{"compound": "ZrWO4", "space_group": "P-1", "system": "(1-11) surface", "method": "r²SCAN", "surface energy σ [J m⁻²]": 1.31}
{"compound": "orthorhombic calcium hafnate", "system": "gap: HSE06, wavelength: 257, thickness: 500", "method": "r2SCAN with independent particles and HSE06's gap, at 257 nm", "n at 257 nm (for ħω < direct E_g)": 2.17, "birefringence at 257 nm (if below the direct band gap)": 0.025}
{"compound": "BeB2C2", "space_group": "Pmmn", "method": "r2SCAN+rVV10", "rigidity modulus [GPa]": 164, "Young's modulus [GPa]": 389}
{"compound": "FeCoB2", "space_group": "P21/m", "method": "r²SCAN", "bulk modulus B [GPa]": 271}
{"compound": "Li3TeSe3Cl", "space_group": "R3m", "method": "r2SCAN+rVV10", "formation energy per atom [eV/atom]": -1.04}
{"compound": "selenium diiodide", "space_group": "P42/mnm", "method": "optB86b-vdW", "atomic volume [Å3/atom]": 40.5}
{"compound": "MgAgBi", "space_group": "F-43m", "method": "r2SCAN+rVV10", "magnetic moment [Bohr magnetons per atom]": 0.00}
{"compound": "B2 TiFe", "method": "derived from ABINIT (r2SCAN) and from the RPA on formation and cohesion (on r2SCAN's orbitals)", "absolute difference between the RPA and DFT formation energies [eV/atom]": 0.127}
{"compound": "La3Co2Ga3", "space_group": "C2/m", "system": "(100) surface, no spin", "method": "GGA-PBEsol", "surface energy σ [J m⁻²]": 0.81}
{"compound": "CePdPtGe2", "space_group": "P4/nmm", "method": "r²SCAN", "atomic volume [Å3/atom]": 19.1}
{"compound": "CsSc(SeO4)2", "space_group": "P-3", "method": "r2SCAN+rVV10", "ρ [g cm⁻³]": 3.78, "energy above the convex hull of competing phases [meV atom⁻¹]": -34, "cohesive energy [eV/atom]": 4.47}
{"compound": "V12O29", "space_group": "C2/m", "method": "r2SCAN+U", "remark": "the magnetic order is undecided", "magnetic moment [Bohr magnetons per atom]": 0.05}
{"compound": "Cu6Ga5(601) surface", "space_group": "Cm", "method": "r²SCAN", "surface energy σ [J m⁻²]": 0.78}
{"compound": "Tl2MoF6", "space_group": "P-3m1", "method": "r2SCAN+U", "ρ [g cm⁻³]": 6.84, "energy above the convex hull of competing phases [meV atom⁻¹]": 5}
{"compound": "Ba3Si4P6", "space_group": "P21/m", "method": "HSE", "theoretical direct gap E_g^dir [eV]": 1.08}
{"compound": "Ca3Pd4Si4", "space_group": "Immm", "method": "r²SCAN", "formation energy per atom [eV/atom]": -0.81}
{"compound": "ordered Hf0.5Ti1.5As(001) surface", "space_group": "I4mm", "method": "r²SCAN", "surface energy σ [J m⁻²]": 1.87}
{"compound": "Rb3AuSn4", "space_group": "Pmmn", "method": "HSEsol", "theoretical direct gap E_g^dir [eV]": 0.99, "theoretical SOC-corrected band gap [eV]": 0.87, "ρ [g cm⁻³]": 5.04, "energy above the convex hull of competing phases [meV atom⁻¹]": -37}
{"compound": "Ca2In(101) surface", "space_group": "Pnma", "method": "r²SCAN", "workfunction [eV]": 3.16}
{"compound": "Cd4OS3(120) surface", "space_group": "Pmn21", "method": "r2SCAN+rVV10", "surface energy σ [J m⁻²]": 0.60}
{"compound": "Mg3SeS2", "space_group": "Cc", "method": "r²SCAN", "ρ [g cm⁻³]": 2.51, "energy above the convex hull of competing phases [meV atom⁻¹]": 27, "cohesive energy [eV/atom]": 3.84}
{"compound": "GaRuO4", "space_group": "P2/c", "method": "r²SCAN", "rigidity modulus [GPa]": 106, "Young's modulus [GPa]": 274}
{"compound": "magnesium silicide", "space_group": "Fm-3m", "experiment": "band gap = 0.77 eV (antifluorite, 0 K), smallest direct gap = 2.27 eV (antifluorite, E0 transition at k = 0, tentative assignment, electroreflectance)", "method": "QSGW with the vertex", "vertex-corrected QSGW band gap [eV]": 0.77, "smallest direct gap in vertex-corrected quasiparticle self-consistent GW [eV]": 2.61}
{"compound": "Ba2Ti3O8", "space_group": "C2/c", "method": "r2SCAN+U", "magnetic moment [Bohr magnetons per atom]": 0.00}